Simulation summary

crystal & space group & system & method & remark & result \\
\hline
interstitial H at the Σ5 (210)[001] symmetric tilt grain boundary in CsCl-type NiAl & - & 1.36 solute atoms per nm² & r2SCAN + Landauer transport & this method missed its lab check on pure metals' clean boundaries; may not be converged & specific resistance added to the clean boundary's 0.019 fΩ m²; specific resistance 0.836 fΩ m²; mean electron reflection probability 46.0 %; Landauer conductance per area 0.5500 ×10¹⁵ S/m² \\
gas-phase reaction [Ba(OMe)2]2 → 2 Ba(OMe)2 & - & - & a collision-limit estimate on PBE0-D3(BJ) & not checked against measurements & log10 of an upper bound on the high-pressure rate constant in s⁻¹ (200 °C) -0.5; log10 of an upper bound on the high-pressure rate constant in s⁻¹ (300 °C) 3.1; log10 of an upper bound on the high-pressure rate constant in s⁻¹ (400 °C) 5.7 \\
gaseous Si(NMe2)(OMe)2⁻ & - & singlet, anion of: (dimethylamido)dimethoxosilicon & ωB97X-D3(BJ) & - & Hirshfeld charge on the Si atom 0.02 e; Hirshfeld charge on the dimethylamido ligand -0.35 e; least positive Hirshfeld charge on one methoxo ligand -0.34 e; most positive Hirshfeld charge on one methoxo ligand -0.33 e \\
Σ17 (410) symmetric grain boundary with tilt axis [001] in fcc-Ag & - & - & RPBE & not checked against measurements & work of separation 0.90 J/m² \\
In-Ga-Zn oxide (amorphous, 1:3:2 metal atomic ratio) & - & Zn atom (bonded to 4 O; 2.97 Å from the defect) at interstitial H (charge -1; as a hydroxyl; nearest metals Ga at 2.4 Å, Zn at 2.6 Å, In at 2.9 Å, Zn at 3.0 Å and Zn at 3.0 Å) & HSE06 on r2SCAN geometries & such values missed their lab check; a learned potential made the glass; metals trap two of the electrons, and in HSE06 such forms are almost never as stable as charge +1; includes a lasting rearrangement of the glass & quadrupole coupling C_Q of ⁶⁷Zn -32.9 MHz \\
p(2×1)-O/Mo(110) (0.5 ML, threefold hollow) & - & C atom (in C4H10AlO; bonded to 3 H and Al) of reacted AlMe2(OiPr) (split into C4H10AlO (on Mo and O) and CH3 (on Mo)), surface concentration Γ = 0.89 nm⁻² & r2SCAN on r2SCAN+rVV10 geometries & other products may be lower & Bader charge of C (ground state) -0.77 e \\
low-density a-InGaZnO$_{4}$ (ρ = 5.53 g/cm³) & - & In atom (with a share of the trapped electrons; neighbours O at 2.08, 2.12, 2.29 and 2.45 Å; nearest metal In at 2.75 Å; 1.55 Å from the defect) at an O vacancy (charge 0; the missing O was bonded to 2 In and 1 Ga; nearest metals In at 1.5 Å, In at 2.0 Å, Ga at 2.9 Å, Ga at 3.2 Å and In at 3.2 Å) & r2SCAN meta-GGA & a learned potential made the glass & gain of s electrons in the atom's sphere (relative to the same atom without the defect) 0.14 \\
rutile SnO2 & P42/mnm & N on O's site, charge +1, spin 1, about Cs symmetry & HSE06 hybrid DFT & such values missed their lab check; this charge is never the stable one; not corrected for spin contamination & zero-field splitting D (spin-spin part only) 41801 MHz; size of the zero-field splitting E (spin-spin part only) 489 MHz \\